Computed values

With r2SCAN, we obtain for BaLaMgRuO6 (space group I-4) an electrons per atom (filled shells, Ba 5p) of 5.9, a band centre from the valence band top (filled shells, Ba 5p) of -10.57 eV, an electrons per atom (filled shells, La 5d) of 1.2, a band centre from the valence band top (filled shells, La 5d) of -3.16 eV, an electrons per atom (filled shells, La 4f) of 0.2 and a band centre from the valence band top (filled shells, La 4f) of -2.28 eV. With r2SCAN, we obtain for La2Cu3Al5 (space group Ibam) an electrons per atom (filled shells, Al 3p) of 2.3 and a band centre from the Fermi level (filled shells, Al 3p) of -2.65 eV. With r2SCAN, we obtain for rhombohedral Ag6CdF12 (space group R-3) an electrons per atom (filled shells, Ag 4d) of 9.5, a band centre from the Fermi level (filled shells, Ag 4d) of -2.24 eV, an electrons per atom (filled shells, Cd 4d) of 9.9, a band centre from the Fermi level (filled shells, Cd 4d) of -6.26 eV, an electrons per atom (filled shells, F 2p) of 5.7 and a band centre from the Fermi level (filled shells, F 2p) of -3.86 eV. With r2SCAN, we obtain for monoclinic ZnGe14Si17 (space group Pm) an electrons per atom (filled shells, Si 3p) of 2.8 and a band centre from the Fermi level (filled shells, Si 3p) of -3.69 eV. Calculations on Mn2CrAl (space group Fm-3m) with r2SCAN yield an electrons per atom (filled shells, Mn 3d) of 5.6, a band centre from the Fermi level (filled shells, Mn 3d) of -3.47 eV, an electrons per atom (filled shells, Cr 3d) of 5.0, a band centre from the Fermi level (filled shells, Cr 3d) of -2.71 eV, an electrons per atom (filled shells, Al 3p) of 2.9 and a band centre from the Fermi level (filled shells, Al 3p) of -3.44 eV. Calculations on Nb2Ru5GeB2 (space group P4/mbm) with r2SCAN yield an electrons per atom (filled shells, Ge 4p) of 2.7, a band centre from the Fermi level (filled shells, Ge 4p) of -4.42 eV, an electrons per atom (filled shells, B 2p) of 2.4 and a band centre from the Fermi level (filled shells, B 2p) of -4.57 eV. Calculations on orthorhombic Ti8Rh7Al15 (space group Imm2) with r2SCAN yield an electrons per atom (filled shells, Ti 3d) of 2.9, a band centre from the Fermi level (filled shells, Ti 3d) of -1.67 eV, an electrons per atom (filled shells, Rh 4d) of 8.4, a band centre from the Fermi level (filled shells, Rh 4d) of -3.29 eV, an electrons per atom (filled shells, Al 3p) of 2.2 and a band centre from the Fermi level (filled shells, Al 3p) of -3.40 eV. With r2SCAN, we obtain for Sc3AuSi3 (space group C2/m) an electrons per atom (filled shells, Sc 3d) of 1.9, a band centre from the Fermi level (filled shells, Sc 3d) of -2.06 eV, an electrons per atom (filled shells, Au 5d) of 9.5, a band centre from the Fermi level (filled shells, Au 5d) of -6.24 eV, an electrons per atom (filled shells, Si 3p) of 3.2 and a band centre from the Fermi level (filled shells, Si 3p) of -3.55 eV. Calculations on tetragonal CaPd2SnSb (space group P4/nmm) with r2SCAN yield an electrons per atom (filled shells, Sb 5s) of 1.6, a band centre from the Fermi level (filled shells, Sb 5s) of -9.93 eV, an electrons per atom (filled shells, Sb 5p) of 3.8 and a band centre from the Fermi level (filled shells, Sb 5p) of -3.33 eV. Calculations on YScSe2 (space group R-3m) with r2SCAN yield an electrons per atom (filled shells, Y 4d) of 2.2, an electrons per atom (filled shells, Sc 3d) of 2.0, a band centre from the Fermi level (filled shells, Sc 3d) of -3.13 eV, an electrons per atom (filled shells, Se 4p) of 4.7 and a band centre from the Fermi level (filled shells, Se 4p) of -5.32 eV. With r²SCAN+U, we obtain for rhombohedral YBi2FeO6 (space group R3) an electrons per atom (filled shells, Y 4d) of 1.2, a band centre from the valence band top (filled shells, Y 4d) of -3.07 eV, an electrons per atom (filled shells, Bi 6s) of 1.7, a band centre from the valence band top (filled shells, Bi 6s) of -8.26 eV, an electrons per atom (filled shells, Bi 6p) of 1.4 and a band centre from the valence band top (filled shells, Bi 6p) of -3.41 eV. Calculations on monoclinic ZnSc6S5 (space group C2/m) with r2SCAN yield an electrons per atom (filled shells, Zn 3d) of 9.9, a band centre from the Fermi level (filled shells, Zn 3d) of -7.54 eV, an electrons per atom (filled shells, Sc 3d) of 2.0, a band centre from the Fermi level (filled shells, Sc 3d) of -3.05 eV, an electrons per atom (filled shells, S 3p) of 4.8 and a band centre from the Fermi level (filled shells, S 3p) of -5.39 eV. Calculations on monoclinic C11H12N4 (space group C2/c) with r²SCAN+rVV10 yield an electrons per atom (filled shells, C 2p) of 2.7, a band centre from the valence band top (filled shells, C 2p) of -5.43 eV, an electrons per atom (filled shells, H 1s) of 0.7, a band centre from the valence band top (filled shells, H 1s) of -5.80 eV, an electrons per atom (filled shells, N 2p) of 3.4 and a band centre from the valence band top (filled shells, N 2p) of -3.84 eV. With r2SCAN, we obtain for NiAs-type TiAs (space group P63/mmc) an electrons per atom (filled shells, Ti 3d) of 2.9, a band centre from the Fermi level (filled shells, Ti 3d) of -2.44 eV, an electrons per atom (filled shells, As 4s) of 1.6, a band centre from the Fermi level (filled shells, As 4s) of -11.57 eV, an electrons per atom (filled shells, As 4p) of 3.9 and a band centre from the Fermi level (filled shells, As 4p) of -3.63 eV. With r²SCAN+U, we obtain for triclinic SrCo2SbF8 (space group P-1) an electrons per atom (filled shells, F 2p) of 5.6 and a band centre from the Fermi level (filled shells, F 2p) of -7.31 eV. With r2SCAN, we obtain for tetragonal UAsP (space group P4/nmm) an electrons per atom (filled shells, P 3p) of 3.4 and a band centre from the Fermi level (filled shells, P 3p) of -2.50 eV.